Calculated properties

Fr2AgGaF6 (No. 225), -0.75% biaxial strain in the (111) plane | HSE06 hybrid DFT | theoretical band-gap energy 4.83 eV
ZrTe (No. 129), +2.4% biaxial strain in the (001) plane, other dimensions held | HSE06+D3(BJ) | theoretical band-gap energy 0.00 eV